Computed values

According to r2SCAN+SOC, the (101) facet of tetragonal CaIr2Zn4 in I4/mmm (film 12.3 angstroms in thickness) has a work function φ of 4.80 eV.
According to r2SCAN, the (311) facet of L12 Ni3Ge (film 6.4 angstroms in thickness) has a work function φ of 4.69 eV.